Ga8As7Sb (space group R3), on the lattice of In8As7Sb by r2SCANh (remark: doubtful: the k-points may have missed a band edge, or a crossing of bands) → calculated lowest direct bandgap 0.441 eV